First-principles data

We ran rev-vdW-DF2//r²SCAN+rVV10 on the reaction HfI4 → HfI3* + I* at a full inhibitor layer of acetylacetone (enol) (bound by Hacac → C5H7O2* + ½ H2; 2.5 per nm²) on bare Ru(0001) (1.57 nm² cell) (remark: not checked against measurements; from a constrained structure, not a true saddle; the inhibitors move aside, over an unknown barrier) and found that its ΔE$_{TS}$ (vs. separated reactants) is -1.98 eV and its increase in TS energy caused by the inhibitor, relative to the uninhibited surface, each at its best site is 2.96 eV.
When an O atom (bonded to 1 In, 1 Ga and 2 Zn at 1.91 to 2.14 Å) in amorphous indium gallium zinc oxide with an atomic ratio of In:Ga:Zn = 3:1:2 (undefected host, quenched structure no. 6) is calculated with r²SCAN with semicore states (remark: such values missed their lab check; a learned potential made the glass), the C_Q (e²qQ/h) of ¹⁷O is 3.15 MHz.
When an O atom (neighbours Ga at 1.89 Å (which has 4 O), Zn at 1.97 Å (4 O), Zn at 2.01 Å (4 O), Zn at 2.04 Å (4 O); 2.21 Å from the defect) at an O vacancy (charge +2; the missing O was bonded to 2 Ga and 1 Zn; nearest metals Ga at 1.7 Å, Zn at 1.9 Å, Ga at 1.9 Å, Zn at 3.3 Å and In at 3.3 Å) in amorphous indium gallium zinc oxide with an atomic ratio of In:Ga:Zn = 1:1:2 is calculated with LAK with a full core hole on r²SCAN geometries (remark: such values missed their lab check; a learned potential made the glass; the structure isn't a minimum in HSE06; includes a lasting rearrangement of the glass), the O K-edge NEXAFS onset shift referenced to the same atom without the defect is 0.98 eV and the centre-of-gravity shift of the O K-edge absorption spectrum with respect to the same atom in the defect-free cell is -0.04 eV.
When an O atom (bonded to 2 Ga and 1 Zn; 2.08 Å from the defect) at interstitial H (charge -1; as a hydroxyl; nearest metals Zn at 2.5 Å, In at 2.7 Å, Ga at 2.9 Å, In at 3.0 Å and In at 3.0 Å) in amorphous InGaZnO4 (cooled at 270 K/ps) is calculated with HSE06 on r²SCAN geometries (remark: such values missed their lab check; a learned potential made the glass; it may ionize in a larger cell; metals trap two of the electrons, and in HSE06 such forms are almost never as stable as charge +1), the C_Q (e²qQ/h) of ¹⁷O is 5.28 MHz.
When the reaction [C5H7O2]* + Mo(MeCp)(CO)2(NO) → [C5H7O2]Mo(MeCp)(CO)(NO)* + CO (Mo(MeCp)(CO)2(NO) = dicarbonyl(methylcyclopentadienyl)(nitrosyl)molybdenum) at a full inhibitor layer of acetylacetone (enol) (bound by Hacac + NH2* → C5H7O2* + NH3; 3.4 per nm²), less one molecule per cell, on amorphous Si3N4 with 4.3 NH2 and 4.3 NH per nm² (1.16 nm² cell) is calculated with r²SCAN+rVV10 (remark: not checked against measurements; its edge-sharing tetrahedra may be unusually reactive; one patch of a glass that a learned potential made; the slab has a lower form), the ΔE$_r$ for forming the adsorbed products from the non-interacting reactants is 0.20 eV and the reaction energy between isolated reactants and isolated products is 0.48 eV.
We ran harmonic transition-state theory on RPBE//rev-vdW-DF2 on MoO$_2$Br$_2$* → MoO$_2$Br* + Br* on Mo(110) precovered with 10.7 NH/nm² (periodic surface cell of 1.12 square nanometres) (remark: the barrier may be far too high, as the path may not begin at the reactant's lowest pose; the saddle has no imaginary mode on a rigid slab; the layer rearranges into a higher form than its reference, and a lower one may exist; may be too fast, as any rise to the separated fragments isn't counted) and found that its log10 of the reactive sticking probability at 300 °C, assuming no blocking by the layer is -9.5.
We ran ωB97M-V//ωB97X-D3(BJ) on the abstraction Zn(C$_2$H$_5$)$_2$(g) + Cl(g) → Zn(C$_2$H$_4$)(C$_2$H$_5$)(g) + HCl(g) and found that its ΔH$_r$(T = 298 K) is -42.4 kJ mol⁻¹, its Gibbs free energy change for the reaction at 100 °C and 1 bar is -51.6 kJ mol⁻¹, its Gibbs free energy change for the reaction at 200 °C and 1 bar is -54.3 kJ mol⁻¹, its Gibbs free energy change for the reaction at 300 °C and 1 bar is -57.2 kJ mol⁻¹ and its Gibbs free energy change for the reaction at 400 °C and 1 bar is -60.1 kJ mol⁻¹.
We ran DFT-LDA on ZrO$_2$ (polar orthorhombic, No. 29) doped with Y on 3.12% of cation sites and F on 1.56% of anion sites (0 GPa, Zr$_{31}$YO$_{63}$F quasirandom supercell, single configuration, single domain, 1-axis on the long axis, 3-axis on the polarization vector as defined from cubic fluorite) (remark: not checked against measurements) and found that its piezoelectric tensor component e$_{33}$ is -1.72 C/m2, its piezoelectric tensor component e$_{31}$ is -1.16 C/m2, its piezoelectric tensor component e$_{32}$ is -1.67 C/m2, its piezoelectric tensor component e$_{15}$ is -0.18 C/m2 and its piezoelectric tensor component e$_{24}$ is 0.76 C/m2.
When CH$_3$CCHC(CH$_2$)O on the Al-terminated (001) surface of θ-phase CuAl$_2$ is calculated with r²SCAN+rVV10//rev-vdW-DF2 (remark: the same calculation in rev-vdW-DF2 missed its lab check), the formation energy taking CH$_4$(g), H$_2$O(g) and H$_2$(g) as reference states is 4.22 eV.
When the gas-phase reaction RhCp(C2H4)(CO) → RhCp(C2H4) + CO is calculated with ωB97M-V//PBE0-D3(BJ) (remark: not checked against measurements), the bond dissociation enthalpy at 298 K is 189.0 kJ mol⁻¹, the Gibbs energy change on reaction at 298 K and 1 bar is 143 kJ mol⁻¹, the Gibbs energy change on reaction at 500 K and 1 bar is 112 kJ mol⁻¹ and the Gibbs energy change on reaction at 700 K and 1 bar is 80 kJ mol⁻¹.
When the reaction Cl* + H* → HCl(g) (recombinative desorption) at the two atoms of one dimer (Si-Cl and Si-H) on otherwise H-passivated Si(001) 2×1 strained +1.5% in plane (2.44 nm² simulation cell) is calculated with HSE06-D3(BJ)//r²SCAN+rVV10 with a ωB97M-V cluster correction (remark: r2SCAN+rVV10 missed its lab check on barriers; a bare dimer is flat rather than buckled in some state; no saddle was found; on this stretched face a flat dimer may be lower), the barrier height is 3.12 eV.
When Al-site Mo impurity at the edge dislocation (b = 1/2⟨110⟩) in aluminum (Fm$\bar{3}$m) (b = 1/2⟨110⟩, ξ ∥ ⟨112⟩, (111) glide plane, defect repeated periodically every 9.8 Å along the line) is calculated with GGA-PBEsol, the Mo nearest-neighbour distance in bulk is 2.77 Å and the Löwdin charge of Mo in the bulk is 0.13 e.
When the aqueous half-reaction [Pd(OH)6]²⁻ + 2 H⁺ + 2 e⁻ ⇌ [Pd(OH)4]²⁻ + 2 H2O is calculated with r²SCAN-D4/SMD//B3LYP-D4 with 12 explicit outer waters (remark: the method's mean absolute error on like measurements is 0.30 V), the standard reduction potential on the SHE scale is 0.88 V.
We ran r²SCAN on a Zn atom (bonded to 4 O at 1.96 to 2.06 Å) in amorphous indium gallium zinc oxide with an atomic ratio of In:Ga:Zn = 5:1:6 (undefected host, quenched structure no. 3) (remark: such values missed their lab check; a learned potential made the glass) and found that its ⁶⁷Zn quadrupolar coupling constant C_Q is 13.7 MHz and its asymmetry parameter η of the electric field gradient tensor is 0.39.
When a full inhibitor layer of acetic acid (bound by AcOH + OH* → C2H3O2* + H2O) on amorphous Al$_2$O$_3$ with 7.2 OH per 100 Å² of surface (1.11 nm² slab cell, inhibitor loading 5.4 molecules/nm²) is calculated with r²SCAN+rVV10 (remark: one patch of a glass that a learned potential made; the full layer is unfavourable at 200 °C and 100 Pa; the slab has a lower form), the mean O–Al bond distance between adsorbate and surface is 1.90 Å, the average Bader partial charge of the largest surface-bound fragment of a molecule is -0.87 e and the change in surface dipole moment per simulation cell from the uninhibited surface (positive when its positive end faces outward) is 0.51 e Å.
We ran a collision-limit estimate on CCSD(T)//PBE0-D3(BJ) on the gas-phase reaction FeCl3 → FeCl2 + Cl (remark: not checked against measurements; a large T1 diagnostic) and found that its log10 of an upper bound on the high-pressure rate constant in s⁻¹ at 200 °C is -10.6, its log10 of an upper bound on the high-pressure rate constant in s⁻¹ at 300 °C is -6.0 and its log10 of an upper bound on the high-pressure rate constant in s⁻¹ at 400 °C is -2.7.